Computed values

With r²SCAN, we obtain for AgPd4Sn3Sr2 (P-4m2) a palladium 4d occupation number per atom of 9.4, a normalized first moment of the occupied Pd 4d projected density of states about EF of -3.09 eV, a silver 4d occupation number per atom of 9.9, a normalized first moment of the occupied Ag 4d projected density of states about EF of -4.68 eV, a tin 5s occupation number per atom of 1.5 and a normalized first moment of the occupied Sn 5s projected density of states about EF of -7.56 eV.